Simulation summary

[r2SCAN+rVV10] hydroxylated α-cristobalite SiO2(101) (single silanols, 4.9 OH/nm²), band of the bend of OH bonded to Si (mixed with the Si-O stretch of OH bonded to Si; one mode per cell) at the reacting site before the step O-Hf(OMe)3* → O-HfH(OMe)2* + H2C=O (earlier: Hf(OMe)4 monomer binds at O-H and loses OMe as MeOH), computational cell 1.6 nm² in area: relative contribution of the named vibration to the band = 49 %
[HSE06-D3(BJ)//r2SCAN+rVV10] SiC (4H polytype, (0001) surface, each top Si singly H-terminated), etch step (*C)3Si• + Br2(g) → (*C)3SiBr + Br(g) (the dangling bond taking Br from Br2), simulation box with 0.98 nm² in-plane area (remark: this method missed its lab check on barriers; no saddle was found; on the hexagonally stacked one of this polytype's two terraces; semilocal DFT tends to lower or remove radicals' barriers): overall E_a (max. rise from any state to a later one, incl. desorption) = 0.35 eV
[r2SCAN with a full core hole] amorphous In-Ga oxide (In:Ga = 3:1), O atom (of those within 4 Å) whose 1s level changes most at an O vacancy (charge +2) (remark: such values missed their lab check; a learned potential made the glass; some sites aren't minima in HSE06; some sites include a lasting rearrangement of the glass): 1σ width of the distribution of O K-edge spectral centroids over 35 absorbing sites = 0.29 eV, centroid of the O K-edge X-ray absorption spectrum from 528 to 548 eV, broadened by 1 eV, aligned to the experimental peak of ZnO and averaged over the 7 O sites coordinated by 2 In and 1 Ga = 538.51 eV, centroid of the O K-edge X-ray absorption spectrum from 528 to 548 eV, broadened by 1 eV, aligned to the experimental peak of ZnO and averaged over the 6 O sites coordinated by 2 In and 2 Ga = 538.47 eV, O K-edge XAS centroid (528–548 eV, 1 eV broadening, calibrated to the measured ZnO peak, averaged over the 6 O sites bonded to 3 In) = 538.30 eV, centroid of the O K-edge X-ray absorption spectrum from 528 to 548 eV, broadened by 1 eV, aligned to the experimental peak of ZnO and averaged over the 6 O sites coordinated by 3 In and 1 Ga = 538.25 eV, O K-edge XAS centroid (528–548 eV, 1 eV broadening, calibrated to the measured ZnO peak, averaged over the 8 O sites bonded to 4 In) = 538.06 eV
[DD-r2SCAN] gallium arsenide, F-on-As substitution, total magnetization (μB): 0 for q = +2, 1 for q = +1 (remark: one charge is never the lowest (negative U); from an extrapolated curve; such barriers missed their lab check, and real ones can be far lower): classical hole trapping barrier from configuration-coordinate potential energy curves, defect charge +1 before capture = 0.02 eV